First-principles data

Crystal, Space group, Method, Result
monoclinic BiNO5Pb, Cm, r2SCAN+rVV10, hole mass (along b) 0.85 m_e; hole mass (along a) 4.1 m_e; hole mass (along c) 4.5 m_e
monoclinic GeInLaSe4, P2_1, r2SCAN+rVV10, hole mass (along [10−1]) 0.35 m_e; hole mass (at 13° from [101]) 1.3 m_e; hole mass (along b) 5.1 m_e
monoclinic BaErFe4O7, C2, r2SCAN+U, hole mass (at 17° from the normal to the ab plane) 4.2 m_e; hole mass (at 17° from a) 5.8 m_e; hole mass (along b) 7.8 m_e
rhombohedral Cl6LiNa2Sb, R3, r2SCAN+rVV10, hole mass (in the ab plane) 8.6 m_e; hole mass (along c) 3.2 m_e
monoclinic LaNa2S4Sm, P2/m, r2SCAN meta-GGA, hole mass (at 2° from the normal to the bc plane) 1.0 m_e; hole mass (at 2° from c) 2.2 m_e; hole mass (along b) 2.3 m_e
Rb3Sn2(SO4)2Cl3, C2/m, r2SCAN meta-GGA, hole mass (along b) 0.41 m_e; hole mass (along c) 2.9 m_e
orthorhombic O3RhSr2, Immm, r2SCAN meta-GGA, hole mass (along a) 0.30 m_e; hole mass (along b) 2.9 m_e
monoclinic Br2Cl4K2Tc, C2/m, r2SCAN+rVV10, hole mass (along b) 1.7 m_e; hole mass (along c) 1.9 m_e; hole mass (normal to the bc plane) 27 m_e
monoclinic CoO6Sr2Ta, C2/m, r2SCAN+U, hole mass (at 11° from c) 4.1 m_e; hole mass (across that direction) 4.1 m_e
Hg3PuTe2F6, C2/m, r2SCAN+rVV10, hole mass (at 5° from c) 0.37 m_e; hole mass (along b) 2.1 m_e; hole mass (at 5° from the normal to the bc plane) 5.8 m_e
tetragonal GaNb2Rh2Sb, I-42d, r2SCAN meta-GGA, hole mass (in the ab plane) 0.38 m_e; hole mass (along c) 1.6 m_e
triclinic Ba2F10HP, P-1, r2SCAN meta-GGA, hole mass (along a) 1.5 m_e
monoclinic Na2SmTe4Y, P2/m, r2SCAN+rVV10, hole mass (along a) 0.39 m_e; hole mass (along b) 0.40 m_e; hole mass (normal to the ab plane) 2.2 m_e
orthorhombic Na2Mg3(SO4)3(OH)2·4H2O, Cmc2_1, r2SCAN meta-GGA, hole mass (along c) 6.8 m_e; hole mass (along b) 34 m_e
rhombohedral Cr2O8Rb2Sr, R-3m, r2SCAN meta-GGA, hole mass (in the ab plane) 2.4 m_e
tetragonal ClLaTe, P4/nmm, r2SCAN+rVV10, hole mass (in the ab plane) 1.3 m_e; hole mass (along c) 0.63 m_e